tetragonal NpCs2O2Cl4 in I4/mmm / r²SCAN+rVV10 / average electron effective mass 7.10 mₑ
monoclinic cesium yttrium uranium selenide (Cs2Y2USe6) in C2/m / r²SCAN+rVV10 / average electron effective mass 7.80 mₑ
NiMn3Sn2(PO4)6 in P1 / r²SCAN+U / average electron effective mass 22.00 mₑ
monoclinic calcium tantalum oxide (Ca4Ta2O9) in P2_1/c / r2SCAN / average electron effective mass 1.40 mₑ
rhombohedral ZnBa2SbO6 in R-3m / r2SCAN / average electron effective mass 7.10 mₑ
Bi2TeSe2 in R3m / r²SCAN+rVV10 / average electron effective mass 0.19 mₑ
ordered inverse spinel Ga2MgO4 in P4_122 / r2SCAN / average electron effective mass 0.31 mₑ
monoclinic LaSBr in P2_1/c / r²SCAN+rVV10 / average electron effective mass 1.30 mₑ